Calculated properties

Formula & Space group & Case & Functional & Result \\
\hline
CoAl3 & P4/mmm & cell parameters taken from TiAl3 & r2SCAN meta-GGA & in-plane ρλ product 9.438 10⁻¹⁶ Ω m²; ρλ along the c-axis 10.67 10⁻¹⁶ Ω m² \\
GeAs & I4mm & - & r2SCAN+rVV10 & in-plane ρλ product 8.256 10⁻¹⁶ Ω m²; ρλ along the c-axis 75.75 10⁻¹⁶ Ω m² \\
Ni2AuIn & P4/mmm & cell parameters taken from Pd2AuIn & r2SCAN meta-GGA & in-plane ρλ product 33.29 10⁻¹⁶ Ω m²; ρλ along the c-axis 21.34 10⁻¹⁶ Ω m² \\
Pd & - & -1.6% uniaxial deformation along [111] & GGA-PBEsol & in-plane ρλ product 4.250 10⁻¹⁶ Ω m²; ρλ along the c-axis 3.498 10⁻¹⁶ Ω m²; E_strained − E_unstrained 2.276 meV atom⁻¹; axial stress under uniaxial loading (tensile positive) -3.333 GPa \\
HfPd2Cu & I4/mmm & - & r2SCAN meta-GGA & in-plane ρλ product 15.61 10⁻¹⁶ Ω m²; ρλ along the c-axis 11.50 10⁻¹⁶ Ω m² \\
ScZnGa2 & R-3m & - & r2SCAN meta-GGA & in-plane ρλ product 18.26 10⁻¹⁶ Ω m²; ρλ along the c-axis 14.35 10⁻¹⁶ Ω m² \\
Nb2PtCu & I4/mmm & - & r2SCAN meta-GGA & in-plane ρλ product 6.843 10⁻¹⁶ Ω m²; ρλ along the c-axis 12.84 10⁻¹⁶ Ω m² \\
NbPt3 & I4/mmm & - & r2SCAN meta-GGA & in-plane ρλ product 12.85 10⁻¹⁶ Ω m²; ρλ along the c-axis 12.04 10⁻¹⁶ Ω m² \\
ZrZnSi & P-6m2 & - & GGA-PBEsol & in-plane ρλ product 42.60 10⁻¹⁶ Ω m²; ρλ along the c-axis 39.58 10⁻¹⁶ Ω m² \\
ZrPdSi2 & R-3m & - & r2SCAN meta-GGA & in-plane ρλ product 27.70 10⁻¹⁶ Ω m²; ρλ along the c-axis 21.08 10⁻¹⁶ Ω m² \\
HfZn2 & P6/mmm & - & r2SCAN meta-GGA & in-plane ρλ product 11.91 10⁻¹⁶ Ω m²; ρλ along the c-axis 10.11 10⁻¹⁶ Ω m² \\
Cu3Al & I4/mmm & - & r2SCAN meta-GGA & in-plane ρλ product 7.302 10⁻¹⁶ Ω m²; ρλ along the c-axis 7.286 10⁻¹⁶ Ω m² \\